First-principles data

formula; case; functional; remark; shift in Nb 3d5/2 core ionisation energy relative to niobium attached to 5 F in NbF5 gas [eV]
α-cristobalite SiO2(101) with 4.9 single silanols per nm²; Nb atom (bonded to 5 F, and to O of the surface) of intact adsorbed NbF5, coverage 0.61 per nm²; PBEsol ΔSCF on r²SCAN+rVV10 geometries; "not checked against measurements; less sure, as electrons probably drifted into a level that the hole pulls down; less sure for a transition metal in a compound"; -1.30